First-principles data

compound & space group & system & method & result \\
\hline
Ge4 Te5 & P-3m1 & spin-orbit: if heavy & Eliashberg theory (on r2SCAN's linear response, with PBEsol's spin-orbit correction) & coherence length without defects in r2SCAN, with any correction for spin-orbit coupling 69 nm; spread of the superconducting gap over the Fermi surface in r2SCAN, with any correction for spin-orbit coupling 32 %; product of λ and the phonons' mean square energy in r2SCAN, with any correction for spin-orbit coupling 85 meV² \\
Ta4W3 & P6/mmm & spin-orbit: if heavy & Eliashberg theory (on r2SCAN's linear response, with PBEsol's spin-orbit correction) & coherence length without defects in r2SCAN, with any correction for spin-orbit coupling 92 nm; spread of the superconducting gap over the Fermi surface in r2SCAN, with any correction for spin-orbit coupling 48 %; product of λ and the phonons' mean square energy in r2SCAN, with any correction for spin-orbit coupling 173 meV² \\
Ca2 In1 Tl1 & Fm-3m & spin-orbit: if heavy & Eliashberg theory (on r2SCAN's linear response, with PBEsol's spin-orbit correction) & coherence length without defects in r2SCAN, with any correction for spin-orbit coupling 1005 nm; product of λ and the phonons' mean square energy in r2SCAN, with any correction for spin-orbit coupling 52 meV²; thermodynamic critical field at 0 K 6 mT \\
Hf1 N3 Ti2 & Immm & spin-orbit: if heavy & Eliashberg theory (on r2SCAN's linear response, with PBEsol's spin-orbit correction) & coherence length without defects in r2SCAN, with any correction for spin-orbit coupling 44 nm; spread of the superconducting gap over the Fermi surface in r2SCAN, with any correction for spin-orbit coupling 43 %; product of λ and the phonons' mean square energy in r2SCAN, with any correction for spin-orbit coupling 1065 meV² \\
Mo4 Re1 Si3 & I4/mcm & spin-orbit: if heavy & Eliashberg theory (on r2SCAN's linear response, with PBEsol's spin-orbit correction) & coherence length without defects in r2SCAN, with any correction for spin-orbit coupling 34 nm; spread of the superconducting gap over the Fermi surface in r2SCAN, with any correction for spin-orbit coupling 31 %; product of λ and the phonons' mean square energy in r2SCAN, with any correction for spin-orbit coupling 389 meV² \\
Nb2 Sn1 Ta1 & P4$_2$/mmc & spin-orbit: if heavy & Eliashberg theory (on r2SCAN's linear response, with PBEsol's spin-orbit correction) & coherence length without defects in r2SCAN, with any correction for spin-orbit coupling 9 nm; spread of the superconducting gap over the Fermi surface in r2SCAN, with any correction for spin-orbit coupling 37 %; product of λ and the phonons' mean square energy in r2SCAN, with any correction for spin-orbit coupling 328 meV² \\
In4 Te5 & P-3m1 & spin-orbit: if heavy & Eliashberg theory (on r2SCAN's linear response, with PBEsol's spin-orbit correction) & coherence length without defects in r2SCAN, with any correction for spin-orbit coupling 497 nm; product of λ and the phonons' mean square energy in r2SCAN, with any correction for spin-orbit coupling 44 meV² \\
Nb3 W1 & Cmme & spin-orbit: if heavy & Eliashberg theory (on r2SCAN's linear response, with PBEsol's spin-orbit correction) & coherence length without defects in r2SCAN, with any correction for spin-orbit coupling 26 nm; spread of the superconducting gap over the Fermi surface in r2SCAN, with any correction for spin-orbit coupling 49 %; product of λ and the phonons' mean square energy in r2SCAN, with any correction for spin-orbit coupling 325 meV² \\